Q: What does rev-vdW-DF2 give for SnInSb (space group P3m1) (uniaxial strain ε = +1.5% along [0001])?
A: The electronic DOS in a window of about ±0.2 eV centered on the Fermi energy is 0.404 states/eV per atom, the mean Fermi speed is 8.476 10⁵ m/s and the applied uniaxial stress (σ > 0 for tension) is 0.401 GPa.

Q: What does r²SCAN give for Nb3Al5As (space group C2)?
A: The electronic DOS in a window of about ±0.2 eV centered on the Fermi energy is 0.311 states/eV per atom.

Q: What does r²SCAN give for Au4Zr (space group I4/m)?
A: The electronic DOS in a window of about ±0.2 eV centered on the Fermi energy is 0.354 states/eV per atom.

Q: What does HSE06 give for Cd3Sb2 (space group P-3m1)?
A: The electronic DOS in a window of about ±0.2 eV centered on the Fermi energy is 0.238 states/eV per atom.

Task: estimate the TPSS result for Ti2SiC (space group P4/mmm) (uniaxial strain ε = -0.5% along [100]).
Answer: electronic DOS in a window of about ±0.2 eV centered on the Fermi energy 0.194 states/eV per atom and mean Fermi speed 3.572 10⁵ m/s

Q: What does HSE03 give for SnSiP2 (space group I-42d) (same cell size and shape as ZnSiP2)?
A: The electronic DOS in a window of about ±0.2 eV centered on the Fermi energy is 0.516 states/eV per atom.

Task: estimate the LDA result for In4YSr (space group I-4m2).
Answer: electronic DOS in a window of about ±0.2 eV centered on the Fermi energy 0.618 states/eV per atom

Q: What does WC give for AuYP2 (space group I-4m2) (same cell size and shape as YNiP2)?
A: The electronic DOS in a window of about ±0.2 eV centered on the Fermi energy is 0.198 states/eV per atom and the mean Fermi speed is 6.406 10⁵ m/s.

Task: estimate the PBEsol result for BaN2 (space group I4/mmm) (same cell size and shape as SrN2).
Answer: electronic DOS in a window of about ±0.2 eV centered on the Fermi energy 0.477 states/eV per atom

Task: estimate the r2SCAN-L result for Mo2Si (space group I4/mcm).
Answer: electronic DOS in a window of about ±0.2 eV centered on the Fermi energy 0.785 states/eV per atom

Q: What does HSE06 give for IrTi5 (space group Cmmm)?
A: The electronic DOS in a window of about ±0.2 eV centered on the Fermi energy is 0.934 states/eV per atom.

Q: What does r²SCAN give for In2Cu2Co (space group P3m1) (pressure: 16 GPa)?
A: The electronic DOS in a window of about ±0.2 eV centered on the Fermi energy is 0.480 states/eV per atom, the spin polarisation in the vicinity of the Fermi level is -44.15 % and the highest spin moment of any atom is 1.348 Bohr magnetons.

Task: estimate the LDA result for CuAl2-type FeGe2 (-2.4% [001] uniaxial strain, lateral dimensions fixed).
Answer: electronic DOS in a window of about ±0.2 eV centered on the Fermi energy 0.514 states/eV per atom, spin polarisation in the vicinity of the Fermi level -27.11 %, highest spin moment of any atom 1.146 Bohr magnetons, energy relative to the unstrained structure 7.944 meV per atom and applied uniaxial stress (σ > 0 for tension) -8.312 GPa
Experimentally, unstrained FeGe2 (I4/mcm) has an ordered moment of 1 μB (for Fe, 4.2 K, approximate).

Task: estimate the rVV10 result for CoB2 (space group P6_3/mmc).
Answer: electronic DOS in a window of about ±0.2 eV centered on the Fermi energy 0.472 states/eV per atom

Q: What does GAM give for CuNiRhHf (space group Pmmm) (ε_biax = -0.8% in the (001) plane)?
A: The electronic DOS in a window of about ±0.2 eV centered on the Fermi energy is 0.330 states/eV per atom, the mean Fermi speed is 2.781 10⁵ m/s, the energy relative to the unstrained structure is 1.747 meV per atom and the average in-plane normal stress (+ tensile, − compressive) is -2.272 GPa.

Q: What does HISS give for In3CdBa (space group I-4m2) (uniaxial strain ε = +2% along [100])?
A: The electronic DOS in a window of about ±0.2 eV centered on the Fermi energy is 0.272 states/eV per atom, the energy relative to the unstrained structure is 2.407 meV per atom and the applied uniaxial stress (σ > 0 for tension) is 1.268 GPa.

Task: estimate the r²SCAN result for Cd2NF (space group I4_1/amd).
Answer: electronic DOS in a window of about ±0.2 eV centered on the Fermi energy 0.088 states/eV per atom

Task: estimate the SOGGA result for Co2CaGe2 (space group I4/mmm).
Answer: electronic DOS in a window of about ±0.2 eV centered on the Fermi energy 0.451 states/eV per atom

Q: What does OFR2 give for Sc2PBi (space group P63/mmc) (+1% biaxial strain in the (11-20) plane)?
A: The electronic DOS in a window of about ±0.2 eV centered on the Fermi energy is 0.504 states/eV per atom, the energy relative to the unstrained structure is 1.658 meV per atom and the average in-plane normal stress (+ tensile, − compressive) is 1.112 GPa.

Task: estimate the optB88-vdW result for CuZrHf2N (space group P4/mmm) (same cell size and shape as Hf2ZrAgN).
Answer: electronic DOS in a window of about ±0.2 eV centered on the Fermi energy 0.492 states/eV per atom

Task: estimate the r²SCAN result for Fe2Mn (space group Cmcm) (ε_biax = -1.2% in the (100) plane).
Answer: electronic DOS in a window of about ±0.2 eV centered on the Fermi energy 1.082 states/eV per atom, energy relative to the unstrained structure 5.495 meV per atom and average in-plane normal stress (+ tensile, − compressive) -7.828 GPa

Task: estimate the HSE06 result for AlGe (space group Cm).
Answer: electronic DOS in a window of about ±0.2 eV centered on the Fermi energy 0.180 states/eV per atom and mean Fermi speed 11.79 10⁵ m/s

Task: estimate the WC result for L12 Pd3Fe (pressure: 2.5 GPa).
Answer: electronic DOS in a window of about ±0.2 eV centered on the Fermi energy 0.924 states/eV per atom, mean Fermi speed 2.953 10⁵ m/s, spin polarisation in the vicinity of the Fermi level -49.17 % and highest spin moment of any atom 3.312 Bohr magnetons
In the lab, Pd3Fe (ordered, Pm-3m) at ambient pressure shows an ordered moment of 3.1 μB (for Fe).

Task: estimate the r²SCAN result for Zr4CN (space group Cmmm) (ε_biax = -2% in the (010) plane).
Answer: electronic DOS in a window of about ±0.2 eV centered on the Fermi energy 0.563 states/eV per atom, energy relative to the unstrained structure 16.32 meV per atom and average in-plane normal stress (+ tensile, − compressive) -8.055 GPa

Task: estimate the SCAN+rVV10 result for TiF (space group R-3m).
Answer: electronic DOS in a window of about ±0.2 eV centered on the Fermi energy 0.326 states/eV per atom and mean Fermi speed 1.603 10⁵ m/s

Q: What does LDA (VWN) give for ZnNb2Ti3 (space group Cmmm) (same cell size and shape as Ti3Mo2Zn)?
A: The electronic DOS in a window of about ±0.2 eV centered on the Fermi energy is 1.246 states/eV per atom.

Task: estimate the PBEsol result for GaCuNi2 (space group I-4m2) (same cell size and shape as Ni2CuAl).
Answer: electronic DOS in a window of about ±0.2 eV centered on the Fermi energy 0.545 states/eV per atom, mean Fermi speed 4.729 10⁵ m/s, highest spin moment of any atom 0.000 Bohr magnetons, direction-averaged Drude plasma frequency 5.605 eV, free-carrier plasma energy in the ab plane 5.001 eV and Drude ħω_p (c-axis component) 6.649 eV

Q: What does HSE06 give for LaAsTe (space group P4/nmm)?
A: The electronic DOS in a window of about ±0.2 eV centered on the Fermi energy is 0.244 states/eV per atom.

Q: What does HSE06 give for Rh2Re (space group Cmcm) (ε_biax = +1% in the (010) plane)?
A: The electronic DOS in a window of about ±0.2 eV centered on the Fermi energy is 0.464 states/eV per atom, the energy relative to the unstrained structure is 5.935 meV per atom and the average in-plane normal stress (+ tensile, − compressive) is 6.872 GPa.

Q: What does r²SCAN give for PbRhMnTi (space group F-43m)?
A: The electronic DOS in a window of about ±0.2 eV centered on the Fermi energy is 0.159 states/eV per atom and the mean Fermi speed is 1.698 10⁵ m/s.

Task: estimate the optB88-vdW result for HfPtSi (space group P63mc).
Answer: electronic DOS in a window of about ±0.2 eV centered on the Fermi energy 0.224 states/eV per atom

Task: estimate the LAK result for AlYLaAg (space group F-43m) (same cell size and shape as MgLaYAl).
Answer: electronic DOS in a window of about ±0.2 eV centered on the Fermi energy 0.739 states/eV per atom and mean Fermi speed 2.480 10⁵ m/s